Simulation summary

We ran LAK on r²SCAN geometries on zinc-doped P6₃mc GaN with 1.39% substitution on the gallium sublattice (6.1×10²⁰ dopant atoms/cm³) (periodically doped with neutral impurities, r2SCAN cell parameters from before doping, excluding SOC) (remark: not checked against measurements) and found that its hole–dopant scattering potential (rms matrix element × cell volume) for states 0.40 Å⁻¹ apart and 0.08 eV from the band edge is 73 eV Å³.